- AsHfI [P3m1]: GW (G₀W₀@PBE) calculated smallest direct gap 2.341 eV